DFT results

* SrCd2As2 (P-3m1): DFT-LDA (remark: doubtful: the gap is so narrow that the bands may be crossed or inverted) theoretical minimum direct band gap 0.064 eV
* B2 RhAl (Pm-3m, No. 221): MACE-MPA-0 (machine-learned potential) polycrystalline longitudinal sound velocity 6.547 km/s, speed of sound (shear waves, polycrystal) 3.606 km/s, Debye temperature (elastic) 502.4 K
* ZrTi3Si4 (Pm), +1.5% biaxial strain in the (001) plane: DFT (PBEsol) theoretical Eg 0.00 eV
* PbHfTe₂Se₂, nanosheet, lattice fixed to that of HfSnTe₂Se₂: DFT (PBEsol) (remark: doubtful) electronic density of states near the Fermi level (within about 0.2 eV) 0.358 states/eV per atom
* MnSr₃Ge₂O₉ (C2/c, No. 15): PBE+U ΔHf -2.61 eV/atom
* HfSi4C5 (P3m1): GFN1-xTB (tight binding) second-order elastic constant C33 345.9 GPa, second-order elastic constant C44 8.37 GPa
* tetragonal zirconia: GW (G₀W₀@PBE) theoretical Eg 5.49 eV [measured: band gap = 5.8 eV (tetragonal)]
* Cd2MgSeTe2 (P3m1): DFT (PBE) lowest q = 0 optical phonon frequency ν_opt (minus sign if imaginary) 28.23 cm^-1
* MgCNi₃ (Pm-3m, No. 221), +1.6% axial strain in the [001] direction: LAK electronic density of states near the Fermi level (within about 0.2 eV) 0.875 states/eV per atom
* platinum ditelluride (PtTe₂) (P-3m1, No. 164), -0.5% (10-10) biaxial strain: MACE-MPA-0 (machine-learned potential) lowest q = 0 optical phonon frequency ν_opt (minus sign if imaginary) 99.78 cm^-1
* cubic magnesium hexafluorozirconate: RPBE V/N 17.1 Å^3/atom
* Cd₃PbTe₄ (R3m, No. 160): SevenNet-0 (machine-learned potential) lowest q = 0 optical phonon frequency ν_opt (minus sign if imaginary) 16.50 cm^-1
* CuAgCl₂ (P3m1, No. 156): GFN1-xTB (tight binding) V/N 23.7 Å^3/atom
* VMoN2 (P-6m2), +1% biaxial strain in the (0001) plane: DFT (PBEsol) a-axis lattice constant 2.807 Å, unit cell dimension c 10.84 Å, mass density 7.850 g/cm3, mean nearest-neighbour distance 2.095 Å, smallest first-neighbour distance of nitrogen 2.057 Å, d_max from N to its first coordination shell 2.168 Å
* ScInO₃ (P6₃/mmc, No. 194): GLLB-SC theoretical Eg 4.76 eV
* TiCrCN (P4/mmm, No. 123): DFT (PBEsol) (remark: not the ground state) electronic density of states near the Fermi level (within about 0.2 eV) 0.625 states/eV per atom, avg. Fermi velocity vF 3.385 10⁵ m/s, spin polarization around the Fermi energy 46.38 %, maximum local spin moment 1.617 μ_B